Computed values

5-atom Mn cluster on the Ti(0001) surface (non-reacted adsorption configuration) was studied in DFT-PBEsol (remark: the same calculation in r2SCAN+rVV10 missed its lab check; includes a change of the slab's own moment; a larger cell may hold a lower, longer shape; the program warned about an electronic state; the slab's magnetism may be an artefact; its magnetic state differs between methods), where its energy change on going from the flat-lying to the heaped or upright form equals 1.43 eV.
Within r²SCAN+rVV10, a 2-atom Mg cluster on Al(111) (unreacted with the surface) (remark: this method missed its lab check) is found to have an energy change on going from the flat-lying to the heaped or upright form of 0.98 eV.
Within r²SCAN+rVV10, Sb_6 on Si(100)-(2×1) fully terminated by H at one H per dimer atom (non-reacted adsorption configuration) (remark: this method missed its lab check; rests on an intact structure that is metastable against reacting with the surface; the flat form isn't level) is found to have an energy change on going from the flat-lying to the heaped or upright form of -2.19 eV.
Within r²SCAN+rVV10, Zn_3 cluster on the clean GaAs(110) surface (non-reacted adsorption configuration) (remark: this method missed its lab check; may include a change of the surface itself) is found to have an energy change on going from the flat-lying to the heaped or upright form of 0.54 eV.
Within rev-vdW-DF2, a 5-atom Sn cluster on β-Si3N4(10-10) with 4.5 NH2 and 4.5 NH per nm² (unreacted with the surface) (remark: the same calculation in r2SCAN+rVV10 missed its lab check) is found to have an energy change on going from the flat-lying to the heaped or upright form of -1.13 eV.
Within r²SCAN+rVV10, Nb cluster with 5 atoms on a free-standing MoS2 single layer containing V_S at one in 16 top S sites (non-reacted adsorption configuration) (remark: this method missed its lab check; rests on an intact structure that is metastable against reacting with the surface; the flat form isn't level) is found to have an energy change on going from the flat-lying to the heaped or upright form of -0.59 eV.
Within HSE06+D3(BJ)//r²SCAN+rVV10, SiO2(101)-supported Al_6 (α-cristobalite phase, 2.4 –OSiMe3 and 2.4 –OH per nm² of surface) (non-reacted adsorption configuration) (remark: the same calculation in r2SCAN+rVV10 missed its lab check; may include a change of the surface itself; an atom lies within the surface; rests on an intact structure that is metastable against reacting with the surface; the flat form isn't level) is found to have an energy change on going from the flat-lying to the heaped or upright form of -1.05 eV.
Within r²SCAN+rVV10, Bi_5 cluster on the clean InP(110) surface (non-reacted adsorption configuration) (remark: this method missed its lab check; may include a change of the surface itself) is found to have an energy change on going from the flat-lying to the heaped or upright form of 0.01 eV.